First-principles data

DFT-HSE06 predicts that a pair made of boron substituting for silicon and fluorine substituting for carbon in 4H-silicon carbide (4H polytype, charge +1, spin 1/2, on the hexagonal site of Si and the quasi-cubic site of C, about C1 symmetry, nucleus: Si with 3 C at 1.84 to 1.85 Å, with the most spin) (remark: this charge is never the stable one; the isotropic part lacks core polarization) has an isotropic hyperfine interaction with the ²⁹Si nucleus of -267 MHz and a ²⁹Si anisotropic HFCC A_aniso (A∥ = A_iso + 2A_aniso) of -58.5 MHz. PBEsol on HSE06 geometries gives Ga on Si's site next to interstitial Mn in diamond cubic Si [Fd-3m] (charge +1, spin 5/2, about C3v symmetry, nucleus: Si with 3 Si at 2.35 to 2.40 Å, 1 Ga at 2.49 Å and 1 Mn at 2.71 Å, 2.71 Å from the atom with the most spin, mean of 3 alike) (remark: the isotropic part lacks core polarization) an isotropic hyperfine interaction with the ²⁹Si nucleus of -4.49 MHz and a ²⁹Si anisotropic HFCC A_aniso (A∥ = A_iso + 2A_aniso) of -2.05 MHz.